Calculated properties

formula; space group; case; method; Sb donor level below the conduction band minimum (HSE06) [eV]; HSE06 defect acceptor level above the VBM [eV]; HSE06-calculated depth ΔE of the deepest defect level from the closer of Ec and Ev [eV]
CaO6ScTiY; Pc; point defect Sb_Ti; the study of a defect in HSE06 (with r²SCAN's lattice and size correction); 0.57; 4.81; 0.57